Calculated properties

[HSE03] Lu₂TiO₅ (Cmcm): computed smallest valence-to-conduction band gap at the same k-point = 4.679 eV